Computed values

(11-20) Li$_2$TiN$_2$ surface (P-3m1), 7.6 Å thick film
functional: r2SCAN
calculated bandgap: 1.2 eV

RuCoCu$_2$ (P4/mmm), palladium dopant on a ruthenium site, 1 in every 9 substituted
functional: HSE03
electronic density of states near the Fermi level (within about 0.4 eV): 0.495 states/eV per atom
spin polarization ratio near the Fermi energy: -17.69 %
largest single-site spin moment (m$_{max}$): 2.260 μ_B

(110) ordered Zr$_{0.8}$Ti$_{0.2}$In surface (P4/mmm), 8.7 Å thick film
functional: PBEsol
surface energy: 1.4 J/m2

TiAgAl$_2$ (I-4m2)
functional: r²SCAN+SOC
electronic density of states near the Fermi level (within about 0.2 eV): 0.731 states/eV per atom
mean Fermi velocity ⟨v$_F$⟩: 4.078 10⁵ m/s

(10-11) BaMg$_2$Ag$_2$Ga$_2$ surface (R-3m), 3.9 Å thick film
functional: r2SCAN
surface energy: 0.9 J/m2

CaAu$_5$ (P6/mmm), palladium dopant on a gold site (8-fold site), 1 in every 30 substituted
functional: PBEsol
remark: doubtful
electronic density of states near the Fermi level (within about 0.4 eV): 0.337 states/eV per atom

RbCuC2 (P4/mmm), (110) surface, 9.5 Å film
functional: HSE06
calculated bandgap: 3.1 eV

AuBi2Sb (R-3m), (10-10) surface, 11.2 Å film
functional: PBEsol
calculated bandgap: 0.0 eV

(100) Rb$_2$PtTe$_2$ surface (Immm), 10.0 Å thick film
functional: PBEsol
surface energy: 0.7 J/m2

In6GaN2As5 (Cm), Ti substituting for In (site 2 of 6), 1 in 18
functional: HSE06
net magnetic moment of the simulation cell (spin only): 0.556 μ_B
largest single-site spin moment (m$_{max}$): 0.532 μ_B

Ti$_5$MnIr$_6$ (Immm), platinum dopant on an iridium site (13-fold site), 1 in every 12 substituted
functional: vdW-DF-cx
substitution energy: 0.0 eV

Y2Hf3Zn2 (R3m), Cd substituting for Zn (next to 4 Hf, 4 Y and 3 Zn), 1 in 8
functional: r2SCAN
electronic density of states near the Fermi level (within about 0.4 eV): 0.659 states/eV per atom

InGaAs2, (110) film, about 8 Å thick, with P for the outermost As
functional: LDA
electron affinity χ: 4.3 eV

Mg$_6$Ga$_2$N (Fm-3m)
functional: PET-OMAD-S (machine-learned potential)
remark: without LO-TO splitting
highest phonon wavenumber at q = 0 (without LO–TO splitting): 485 cm^-1

(100) In$_3$AsSSe$_2$ surface (Pmn2$_1$), 4.1 Å thick film
functional: r2SCAN
electron affinity χ: 3.7 eV

YRh2PdGa4 (R-3m), neutral Ga vacancy (10-fold site), 32-atom cell, from the pure elements
functional: HSE06
remark: doubtful: it includes the strain energy of another functional's geometry
formation energy E$_f$: 1.4 eV

Rh$_4$Co$_5$ (I4/mmm)
functional: PBEsol
unit-cell parameter a: 7.654 Å
lattice constant c: 3.662 Å
density: 10.94 g/cm³
average nearest-neighbour interatomic distance: 2.482 Å
shortest interatomic distance: 2.478 Å

(010) Pb$_3$Zn$_2$S$_5$ surface (C2/m), 6.1 Å thick film
functional: HSEsol+SOC
calculated bandgap: 1.2 eV

CaCoPdGe$_2$ (I-4m2)
functional: r2SCAN
remark: doubtful: it includes the strain energy of another functional's geometry
enthalpy of formation: -0.5 eV per atom

(110) ScRh$_4$ surface (I4/m), 8.6 Å thick film
functional: HSE06
remark: doubtful: it includes the strain energy of another functional's geometry
surface energy: 2.6 J/m2

V5Cr4Zn (P4/mmm), (101) surface, 5.7 Å film
functional: LDA
remark: doubtful: it includes the strain energy of another functional's geometry
surface energy: 3.4 J/m2

InGa$_5$Te$_4$S$_2$ (Cm), iodine dopant on a tellurium site (site 3 of 4), 25% I doping
functional: PBEsol+D3
calculated largest E$_g$ near the Fermi energy: 0.615 eV
calculated HOMO-LUMO gap: 0.000 eV

Cd3SnSe4 (P4/mmm), neutral Se-on-Cd antisite (site 1 of 2), 32-atom cell
functional: PBEsol
electronic density of states near the Fermi level (within about 0.4 eV): 0.189 states/eV per atom

Hf$_3$SSe$_3$Te$_2$ (Cm)
functional: rev-vdW-DF2
electronic density of states near the Fermi level (within about 0.4 eV): 0.178 states/eV per atom

(100) D022 TaNi$_3$ surface, 5.4 Å thick film
functional: vdW-DF2
remark: doubtful: it includes the strain energy of another functional's geometry
surface energy: 2.1 J/m2

VGaO$_2$ (R-3m)
functional: PET-MAD-S 1.6 (machine-learned potential)
volume per atom: 10 A^3/atom

Sc4Zr5 (I4/mmm)
functional: r2SCAN
electronic density of states near the Fermi level (within about 0.2 eV): 1.302 states/eV per atom

(0001) Fe$_6$ZrGe$_4$ surface (R-3m), 13.1 Å thick film
functional: PET-OMat-S (machine-learned potential)
remark: not the ground state
surface energy: 1.3 J/m2

TiMoCu (P4/nmm)
functional: r2SCAN
electronic density of states near the Fermi level (within about 0.4 eV): 0.528 states/eV per atom

VMoSi, (10-10) thin film, around 12 Å in thickness, indices relative to the ordered structure's axes, outermost V exchanged for Hf
functional: HSE12
WF: 4.6 eV

FeCoP$_4$ (P2/m), neutral cobalt vacancy, 24-atom supercell
functional: PBEsol
electronic density of states near the Fermi level (within about 0.4 eV): 0.384 states/eV per atom
net magnetic moment of the simulation cell (spin only): 0.000 μ_B
largest single-site spin moment (m$_{max}$): 0.000 μ_B

Y$_3$CoTe (P2$_1$/m)
functional: PBEsol
shortest interatomic distance: 2.354 Å